We ran r²SCAN on RhPt3B (space group Immm) and found that its plasma frequency is 5.14 eV, its rms electron group velocity at E_F is 3.95 ×10⁵ m/s, its figure of merit ρ_0λ is 8.31 ×10⁻¹⁶ Ω m², its lowest plasma frequency ω_p is 4.94 eV, its max. plasma freq. is 5.42 eV and its product of bulk resistivity and mean free path (ρ_0λ) along the optimal axis is 7.89 ×10⁻¹⁶ Ω m².